DFT results

When ε-Ti2N is calculated with HSE06, intrinsic part, bands filled at 300 K, the σ_SH (HSE06) is -110 ħ/e S/cm and the σ_SH (HSE06, spin ∥ spin current) is 27 ħ/e S/cm.